Simulation summary

TiOSCl$_{6}$ (space group P$\bar{1}$) / r2SCAN+U+rVV10 / magnitude of the O quadrupole coupling constant 7.57 MHz / position of the highest-frequency peak in the oxygen NQR spectrum 2.26 MHz / EFG tensor eigenvalue V$_{zz}$ for S -18.4 ×10²¹ V/m² / EFG asymmetry parameter η at the S site 0.06 / magnitude of the S quadrupole coupling constant 30.9 MHz / position of the highest-frequency peak in the sulfur NQR spectrum 15.4 MHz
BaPd$_{5}$Ga$_{2}$ (space group Immm) / r2SCAN / magnitude of the Ga quadrupole coupling constant 18.3 MHz / position of the highest-frequency peak in the gallium NQR spectrum 10.1 MHz
Ti$_{3}$Nb$_{2}$Ga$_{2}$ (space group R$\bar{3}$m) / r2SCAN / magnitude of the Ga quadrupole coupling constant 8.83 MHz / position of the highest-frequency peak in the gallium NQR spectrum 4.42 MHz
Y2AsO (space group Pmmn) / r2SCAN / magnitude of the O quadrupole coupling constant 0.560 MHz / position of the highest-frequency peak in the oxygen NQR spectrum 0.168 MHz
maricite sodium manganese phosphate (space group Pnma) / r2SCAN+U / magnitude of the Mn quadrupole coupling constant 53.1 MHz / position of the highest-frequency peak in the manganese NQR spectrum 14.3 MHz / EFG tensor eigenvalue V$_{zz}$ for P 0.73 ×10²¹ V/m² / EFG asymmetry parameter η at the P site 0.22
CoSbAsO$_{6}$ (space group P$\bar{3}$1c) / r2SCAN+U / magnitude of the Sb quadrupole coupling constant 93.9 MHz / position of the highest-frequency peak in the antimony NQR spectrum 28.2 MHz / EFG tensor eigenvalue V$_{zz}$ for As 1.95 ×10²¹ V/m² / EFG asymmetry parameter η at the As site 0.00 / magnitude of the As quadrupole coupling constant 14.7 MHz / position of the highest-frequency peak in the arsenic NQR spectrum 7.34 MHz
MnTi(PO$_{4}$)$_{2}$ (space group P2$_{1}$/m) / r2SCAN+U / magnitude of the Ti quadrupole coupling constant 33.9 MHz / position of the highest-frequency peak in the titanium NQR spectrum 6.88 MHz
AcTeCl (space group P4/nmm) / r2SCAN+rVV10 / magnitude of the Cl quadrupole coupling constant 7.26 MHz / position of the highest-frequency peak in the chlorine NQR spectrum 3.63 MHz
CaScPt2Ga (space group I-4m2) / r2SCAN / magnitude of the Sc quadrupole coupling constant 11.0 MHz / position of the highest-frequency peak in the scandium NQR spectrum 2.35 MHz / EFG tensor eigenvalue V$_{zz}$ for Ga 2.75 ×10²¹ V/m² / EFG asymmetry parameter η at the Ga site 0.00 / magnitude of the Ga quadrupole coupling constant 11.4 MHz / position of the highest-frequency peak in the gallium NQR spectrum 5.69 MHz
Ca3MgBr2Cl6 (space group C2/m) / r2SCAN+rVV10 / magnitude of the Br quadrupole coupling constant 68.2 MHz / position of the highest-frequency peak in the bromine NQR spectrum 38.6 MHz
Mg$_{2}$Ni$_{3}$Ga (space group R$\bar{3}$m) / r2SCAN / magnitude of the Ni quadrupole coupling constant 18.6 MHz / position of the highest-frequency peak in the nickel NQR spectrum 9.55 MHz / EFG tensor eigenvalue V$_{zz}$ for Ga -11.0 ×10²¹ V/m² / EFG asymmetry parameter η at the Ga site 0.00 / magnitude of the Ga quadrupole coupling constant 45.6 MHz / position of the highest-frequency peak in the gallium NQR spectrum 22.8 MHz
SrRu$_{2}$Ge$_{2}$ (space group I4/mmm) / r2SCAN / magnitude of the Ru quadrupole coupling constant 74.9 MHz / position of the highest-frequency peak in the ruthenium NQR spectrum 22.5 MHz / EFG tensor eigenvalue V$_{zz}$ for Ge 9.99 ×10²¹ V/m² / EFG asymmetry parameter η at the Ge site 0.00 / magnitude of the Ge quadrupole coupling constant 47.3 MHz / position of the highest-frequency peak in the germanium NQR spectrum 7.89 MHz
TmNiGe (space group Pnma) / r2SCAN / magnitude of the Ge quadrupole coupling constant 31.8 MHz / position of the highest-frequency peak in the germanium NQR spectrum 5.26 MHz
Ca$_{2}$NiIr$_{3}$Sn$_{4}$ (space group P$\bar{4}$m2) / r2SCAN / magnitude of the Ni quadrupole coupling constant 10.5 MHz / position of the highest-frequency peak in the nickel NQR spectrum 5.26 MHz
CaMg$_{4}$Si$_{2}$ (space group P4$_{2}$/mnm) / r2SCAN / magnitude of the Mg quadrupole coupling constant 3.62 MHz / position of the highest-frequency peak in the magnesium NQR spectrum 0.968 MHz / EFG tensor eigenvalue V$_{zz}$ for Si -1.75 ×10²¹ V/m² / EFG asymmetry parameter η at the Si site 0.83
TaAsO$_{4}$ (space group C2/m) / r2SCAN+rVV10 / magnitude of the As quadrupole coupling constant 216 MHz / position of the highest-frequency peak in the arsenic NQR spectrum 110 MHz
Rb$_{2}$AsHCl$_{6}$ (space group Cm) / r2SCAN+rVV10 / magnitude of the As quadrupole coupling constant 48.5 MHz / position of the highest-frequency peak in the arsenic NQR spectrum 24.4 MHz / EFG tensor eigenvalue V$_{zz}$ for H 0.67 ×10²¹ V/m² / EFG asymmetry parameter η at the H site 0.00 / magnitude of the H quadrupole coupling constant 0.046 MHz / position of the highest-frequency peak in the hydrogen NQR spectrum 0.035 MHz
SmRu$_{2}$Ge$_{2}$ (space group I4/mmm) / r2SCAN / magnitude of the Ge quadrupole coupling constant 36.0 MHz / position of the highest-frequency peak in the germanium NQR spectrum 6.00 MHz
BaCuFeF$_{7}$ (space group Cc) / r2SCAN+U / magnitude of the Cu quadrupole coupling constant 144 MHz / position of the highest-frequency peak in the copper NQR spectrum 73.1 MHz / EFG tensor eigenvalue V$_{zz}$ for Fe -2.15 ×10²¹ V/m² / EFG asymmetry parameter η at the Fe site 0.43
CsGdAuTe$_{3}$ (space group Cmcm) / r2SCAN+rVV10 / magnitude of the Gd quadrupole coupling constant 188 MHz / position of the highest-frequency peak in the gadolinium NQR spectrum 101 MHz
La3Ge2S8Cl (space group C2/c) / r2SCAN / magnitude of the Cl quadrupole coupling constant 10.3 MHz / position of the highest-frequency peak in the chlorine NQR spectrum 5.16 MHz
RbMgAsO4·6H2O (space group Pmn21) / r2SCAN+rVV10 / magnitude of the Mg quadrupole coupling constant 3.41 MHz / position of the highest-frequency peak in the magnesium NQR spectrum 1.01 MHz / EFG tensor eigenvalue V$_{zz}$ for As 1.70 ×10²¹ V/m² / EFG asymmetry parameter η at the As site 0.96 / magnitude of the As quadrupole coupling constant 12.8 MHz / position of the highest-frequency peak in the arsenic NQR spectrum 7.31 MHz
RbNaPbCl$_{6}$ (space group P312) / r2SCAN+rVV10 / magnitude of the Na quadrupole coupling constant 0.588 MHz / position of the highest-frequency peak in the sodium NQR spectrum 0.294 MHz / EFG tensor eigenvalue V$_{zz}$ for Pb -0.92 ×10²¹ V/m² / EFG asymmetry parameter η at the Pb site 0.00 / EFG tensor eigenvalue V$_{zz}$ for Cl 19.0 ×10²¹ V/m² / EFG asymmetry parameter η at the Cl site 0.12
CaScOsO$_{6}$ (space group P$\bar{3}$1c) / r2SCAN / magnitude of the Sc quadrupole coupling constant 8.13 MHz / position of the highest-frequency peak in the scandium NQR spectrum 1.74 MHz / EFG tensor eigenvalue V$_{zz}$ for O 3.25 ×10²¹ V/m² / EFG asymmetry parameter η at the O site 0.72 / magnitude of the O quadrupole coupling constant 2.01 MHz / position of the highest-frequency peak in the oxygen NQR spectrum 0.558 MHz